Simulation summary

formula; symmetry; method; remark; result
NaAgFeBr₄; P2/m, No. 10; WC; doubtful: it includes the strain energy of another functional's geometry; energy of mixing from Ag2FeBr4 and Na2FeBr4 in the Cmmm structure 9.649 meV/atom
Sc₂SnO₅; Cmc2₁, No. 36; r2SCAN; -; formation energy -2.97 eV/atom